LaPaSe4 in P4/mmm was studied in r²SCAN+rVV10 shifted to the HSE06 gap, where its long-wavelength limit of the optical refractive index n_∞ equals 3.12, its electronic contribution to the dielectric constant equals 9.72, its n(589 nm) equals 3.93, its birefringence in the long-wavelength limit equals 0.114, its optical anisotropy Δn (589 nm) equals 0.068 and its direct absorption onset at α = 1 μm⁻¹ equals 1.36 eV.
K2Mo3As4O20 in C2/c was studied in r²SCAN shifted to the HSE06 gap, where its long-wavelength limit of the optical refractive index n_∞ equals 1.84, its electronic contribution to the dielectric constant equals 3.39, its n(589 nm) equals 1.88, its birefringence in the long-wavelength limit equals 0.137, its optical anisotropy Δn (589 nm) equals 0.149 and its reciprocal dispersive power equals 30.